According to DD-r2SCAN, the V_Zr defect in baddeleyite (ZrO2) (net spin 0 μB at charge -2 and 1 μB at charge -3, in a metastable form at charge -2) (remark: one charge is never the lowest (negative U); a lower electronic state was found; one vibration describes it poorly; the carrier changes its orbital on the way; such barriers missed their lab check, and real ones can be far lower) has a Marcus-theory energy barrier to electron capture, initial charge -2 of 0.03 eV. At the r2SCAN meta-GGA level, Fe on In's site in bixbyite In2O3 (space group Ia-3) (on the In site with 6 O neighbours at a mean 2.18 Å, net spin 3 μB at charge +2 and 4 μB at charge +1, in a metastable form at charge +1) (remark: a lower electronic state was found; the host also self-traps holes; from an extrapolated curve; such barriers missed their lab check, and real ones can be far lower) shows a hole capture barrier from Marcus theory (initial charge state +1) of 0.07 eV. At the r2SCAN meta-GGA level, Rh on Hf's site in monoclinic HfO2 (space group P21/c) (net spin 0 μB at charge -1 and 1 μB at charge -2) (remark: the carrier changes its orbital on the way; such barriers missed their lab check, and real ones can be far lower) shows a Marcus-theory energy barrier to electron capture, initial charge -1 of 0.00 eV. At the DD-r2SCAN level, Bi_Ge–V_Ge in Ge-I (net spin 2 μB at charge -1 and 1 μB at charge -2) (remark: the spin is unsure; depends on the cell's size; such barriers missed their lab check, and real ones can be far lower) shows a Marcus-theory energy barrier to electron capture, initial charge -1 of 0.75 eV and a hole capture barrier from Marcus theory (initial charge state -2) of 0.74 eV.